{"compound": "In₂MgP₄Sn", "space_group": "No. 31", "method": "r2SCAN+rVV10 with independent particles and r2SCAN+rVV10's gap, at long wavelengths", "zero-frequency birefringence at the independent-particle level": 0.042, "static refractive index in the independent-particle approximation": 3.01}